| Compound | Space group | System | Method | Remark | Result |
|---|---|---|---|---|---|
| KCeSe4 | P4/nbm | (100) surface, 6.3 Å film | EV93 | - | E_vac − E_CBM 3.6 eV |
| MoInO4 | Cmmm, orthorhombic | (010) surface plane, 6.8 Å film | PBEsol+U+SOC | - | maximum site-projected spin moment 0.898 μB; largest single-atom μ_orb (magnitude) 0.063 μB |
| VNi5As | P4/mmm, tetragonal | - | HSE06 | - | net spin moment 0.3 μB per atom |
| pyrite-type MgO2 | - | Ta-on-Mg substitution, 1 in 8 | LDA | - | total magnetic moment per cell 3 μB; maximum site-projected spin moment 0.441 μB |
| Sr3In2P4 | Pnnm, orthorhombic | (001) surface plane, 4.3 Å film | HSE06 | - | E_vac − E_CBM 2.6 eV |
| Y2Pt2Bi | P4/mbm, tetragonal | (100) surface plane, 3.9 Å film | AM05 | - | N(E) within ~0.2 eV of EF 0.264 states/eV per atom |
| HfW2RuO8 | Cmm2 | - | PET-OMAD-S (machine-learned potential) | - | lowest zone-center optical phonon frequency (negative if imaginary) 116.8 cm-1 |
| FeAlO4 | I41md, tetragonal | neutral Fe on the Al site, 36-atom cell, from the pure elements | r2SCAN-L | not the ground state; doubtful: it includes the strain energy of another functional's geometry | defect formation energy 3.7 eV |
| CdSnZn2Te4 | C2/m, monoclinic | - | HSE06 | doubtful: it includes the strain energy of another functional's geometry | formation energy per atom -0.3 eV/atom |
| Ga3Al2B3P8 | P222 | neutral P vacancy (next to 1 B), 32-atom cell | PBEsol | doubtful | total magnetic moment per cell 0.325 μB; maximum site-projected spin moment 0.030 μB |
| CdHg2S3 | C2 | Bi substituting for Hg, 1 in 8 | r2SCAN+D3(BJ) | - | calculated largest Eg near the Fermi energy 0.978 eV; calculated energy gap between occupied and unoccupied states 0.000 eV |
| Ge6S3SeTe2 | Pm, monoclinic | neutral missing Se atom, 48-atom cell, from the pure elements | PBEsol | - | defect formation energy 2.3 eV |